Formula, Space group, Case, Functional, Remark, Result
titanium nitride (TiN), "Fm-3m, no. 225", "ordered alloy with B on 1 of 8 N sites, neutral Ti8N7B cell of symmetry Fm-3m", DFT (PBEsol), -, mean lattice constant a (of the host's cell) 4.233 Å
Si, Fd-3m, "ordered alloy with S on 1 of 16 Si sites, neutral Si15S cell of symmetry R3m", DFT (r2SCAN), "a metastable form, as the cell has a lower one with no load", mean lattice constant a (of the host's cell) 5.436 Å; mean cell angle α (of the host's cell) 89.33 degrees; mean cell angle β (of the host's cell) 89.33 degrees; mean cell angle γ (of the host's cell) 89.33 degrees
ruthenium (Ru), "P63/mmc, no. 194", "ordered alloy with Cr on 1 of 16 Ru sites, neutral Ru15Cr supercell, space group P-6m2", DFT (PBEsol), -, mean lattice constant a (of the host's cell) 2.684 Å; mean lattice constant c (of the host's cell) 4.237 Å
GaN, P63mc, "ordered alloy with Mg on 1 of 8 Ga sites, wurtzite structure, neutral Ga7MgN8 cell of symmetry P3m1", RPBE, -, mean lattice constant a (of the host's cell) 3.262 Å; mean lattice constant c (of the host's cell) 5.314 Å
aluminum nitride (AlN), "P63mc, no. 186", "ordered alloy with O on 1 of 8 N sites, wurtzite structure, neutral Al8N7O cell of symmetry P1", RPBE, "may be of another magnetic state; a metastable form, as the cell has a lower one with no load", mean lattice constant a (of the host's cell) 3.152 Å; mean lattice constant c (of the host's cell) 5.122 Å
copper (Cu), "Fm-3m, no. 225", "ordered alloy with Si on 1 of 16 Cu sites, neutral Im-3m Cu15Si cell", DFT (PBEsol), -, mean lattice constant a (of the host's cell) 3.568 Å
Ge, Fd-3m, "ordered alloy with O on 1 of 16 Ge sites, neutral Ge15O cell of symmetry Imm2", DFT (r2SCAN), -, mean lattice constant a (of the host's cell) 5.748 Å; mean lattice constant b (of the host's cell) 5.615 Å; mean lattice constant c (of the host's cell) 5.615 Å; mean cell angle α (of the host's cell) 88.80 degrees